Calculated properties

* CaIrAl4Si2 (P4/mmm), +3.6% shear strain between [100] and [001]: SCAN density of states within about 0.2 eV of the Fermi energy 0.179 states/eV per atom
* hexagonal ZrRuSi (P-62m, No. 189): hybrid DFT (HSE06) density of states within about 0.2 eV of the Fermi energy 0.306 states/eV per atom
* HfTiTe4 (P2/m): r²SCAN+rVV10 density of states within about 0.2 eV of the Fermi energy 0.321 states/eV per atom
* VTi2 (Fd-3m): DFT-PBEsol density of states within about 0.2 eV of the Fermi energy 2.145 states/eV per atom, spin polarization near the Fermi level -30.97 %, elastic stiffness coefficient c11 138.6 GPa, elastic stiffness coefficient c12 105.2 GPa, elastic stiffness coefficient c44 -7.37 GPa, highest spin magnetic moment among all atomic sites 0.472 Bohr magnetons
* hexagonal CeAuGe (P6_3mc, No. 186), (11-20) in-plane biaxial strain of -2.4%, no out-of-plane cell relaxation: DFT-PBEsol (remark: doubtful: the average over energy may be far from the value at the Fermi level itself, and can even change the other way) density of states within about 0.2 eV of the Fermi energy 2.603 states/eV per atom
* Ta5Al (C2/m): r²SCAN+SOC density of states within about 0.2 eV of the Fermi energy 0.775 states/eV per atom
* tetragonal Ca2Ir4ZnSi3 (P-4m2, No. 115): DFT-PBEsol density of states within about 0.2 eV of the Fermi energy 0.318 states/eV per atom, Hill shear modulus 56.25 GPa, Young's modulus (Voigt–Reuss–Hill average) 151.3 GPa, elastic stiffness coefficient c11 238.8 GPa, elastic stiffness coefficient c12 112.3 GPa, elastic stiffness coefficient c13 132.1 GPa
* tetragonal Cu3BiTe4 (I-42m, No. 121): DFT (r2SCAN) density of states within about 0.2 eV of the Fermi energy 0.552 states/eV per atom
* WC (P4/nmm), +2.25% biaxial strain in the (100) plane: hybrid DFT (HSE06) density of states within about 0.2 eV of the Fermi energy 0.369 states/eV per atom, mean magnitude of the group velocity on the Fermi surface 9.143 10⁵ m/s
* ruthenium, +1.5% uniaxial deformation along [11-20]: WC density of states within about 0.2 eV of the Fermi energy 0.817 states/eV per atom, mean magnitude of the group velocity on the Fermi surface 6.419 10⁵ m/s, strain energy 4.909 meV atom⁻¹, uniaxial stress σ (positive in tension) 7.498 GPa
* rhombohedral Cr2InC (R3m, No. 160): DFT (LDA) density of states within about 0.2 eV of the Fermi energy 0.975 states/eV per atom, mean magnitude of the group velocity on the Fermi surface 2.291 10⁵ m/s
* tetragonal TiZrCN (P4/mmm, No. 123): optB88-vdW density of states within about 0.2 eV of the Fermi energy 0.312 states/eV per atom, mean magnitude of the group velocity on the Fermi surface 6.414 10⁵ m/s
* tetragonal Fe7Pb (I4/mmm, No. 139): DFT-PBEsol density of states within about 0.2 eV of the Fermi energy 0.762 states/eV per atom, spin polarization near the Fermi level -20.25 %, Hill shear modulus 68.93 GPa, Young's modulus (Voigt–Reuss–Hill average) 182.6 GPa, elastic stiffness coefficient c11 283.2 GPa, elastic stiffness coefficient c12 78.27 GPa
* TaCo2In (P4/mmm): DFT-PBEsol density of states within about 0.2 eV of the Fermi energy 0.806 states/eV per atom, mean magnitude of the group velocity on the Fermi surface 2.369 10⁵ m/s, spin polarization near the Fermi level -33.13 %, highest spin magnetic moment among all atomic sites 0.620 Bohr magnetons
* monoclinic Ca2CoAlO6 (C2/m, No. 12), with the lattice vectors of Ca2IrAlO6: OFR2 density of states within about 0.2 eV of the Fermi energy 0.514 states/eV per atom, spin polarization near the Fermi level -99.15 %, highest spin magnetic moment among all atomic sites 1.011 Bohr magnetons
* tetragonal CsCd4Bi3 (P4/mmm, No. 123): hybrid DFT (HSE06) density of states within about 0.2 eV of the Fermi energy 0.093 states/eV per atom